| Crystal | Symmetry | Case | Functional | Remark | Result | observed |
|---|---|---|---|---|---|---|
| tetragonal Pd-In-Al compound Pd<sub>5</sub>InAl<sub>2</sub>(001) | I4/mmm | - | DFT-r2SCAN | - | surface energy 1.26 J/m2 | - |
| olivine-type Mg2SiS4 | Pnma | - | r2SCAN, averaged at 300 K, over all directions | - | mean hole mass 1.11 mₑ | - |
| NiAs-type NbS | P6<sub>3</sub>/mmc | - | DFT-r2SCAN | - | bulk modulus 187 GPa | - |
| ErCu₃Se₃ | P-31m | - | an optimally tuned hybrid (PBE-based) | 4f levels left out | calculated excess of the least direct gap over the band gap, by the optimally tuned hybrid 0.00 eV; tuned share of exact exchange at short range 26.1 %; spread of the Wannier function that it's tuned on 2.40 Å² | - |
| cubic Bi<sub>12</sub>GeO<sub>20</sub> | I23 | - | a search for surface states (r2SCAN) | may differ on a face or cut of like energy | calculated reach of empty surface states into the gap 0.01 eV; calculated reach of filled surface states into the gap 0.13 eV; calculated part of the gap that surface states fill 0.14 eV | - |
| tetragonal ordered Al<sub>2</sub>CSe<sub>0.5</sub>S<sub>0.5</sub> | I-4 | - | the study of doping limits (r2SCAN, against HSE06's band edges) | - | n-type doping limit below the conduction-band bottom -0.89 eV; p-type doping limit above the valence-band top 1.12 eV; lower doping limit -0.89 eV | - |
| monoclinic LaO<sub>4</sub>Ta | - | - | r2SCAN+rVV10 | - | density-of-states mass of the electrons 2.19 mₑ; density-of-states mass of the holes 4.49 mₑ; electrons' least distance to the next band, among the states near their edge 0.00 eV; electron mass in the lightest direction 0.55 mₑ; electron mass in the heaviest direction 3.27 mₑ; distance from the electrons' edge to the other spin's 0.00 eV | - |
| orthorhombic lanthanum uranium oxide LaUO<sub>4</sub> | Fddd | - | DFT-r2SCAN | - | density 8.56 g/cm³; energy above competing phases 16 meV/atom; cohesive energy 7.20 eV/atom | - |
| cubic magnesium chloride MgCl<sub>2</sub> | Im-3m | - | r2SCAN+rVV10 | - | formation energy -1.76 eV/atom | MgCl2 (chlormagnesite, R-3m): formation enthalpy = -641.3 kJ/mol (298.15 K) |
| Li3BiBr6 | C2 | - | DFT-HSE06 | - | calculated band gap 4.08 eV | - |
| Zn3V2TeO10 | P21/c | (010) surface, slab: large | DFT-r2SCAN | - | adsorption energy of H2O by the try's functional -1.60 eV | - |
| Ca3Cu8Sn4 | P63mc | - | DFT-r2SCAN | - | bulk modulus 79 GPa | - |
| rhombohedral manganese carbide Mn<sub>3</sub>C<sub>2</sub>(11-23) | R-3c | - | DFT-r2SCAN | - | surface energy 1.88 J/m2 | - |
| tetragonal ClFRb | P4/mmm | - | r2SCAN+rVV10 | - | magnetic moment 0.00 μB/atom | - |
| orthorhombic CoO<sub>5</sub>Te<sub>2</sub> | Pnma | - | r2SCAN+U | - | shear modulus 24 GPa; Young's modulus 62 GPa | - |
| monoclinic manganese vanadium telluride MnVTe<sub>3</sub>(10-1) | P2<sub>1</sub>/m | - | r2SCAN+rVV10 | - | work function 5.06 eV | - |